Computed values

Formula  Method  Remark  Result
Al₃₁.₂Y₈.₈O₆₀ glass  r2SCAN with HSE06's shift  a learned potential made the glass  theoretical Tauc gap 5.67 eV; RI at 633 nm 1.729
amorphous As45Ga16Se39  r2SCAN with HSE06's shift  a learned potential made the glass  RI at 1550 nm 3.226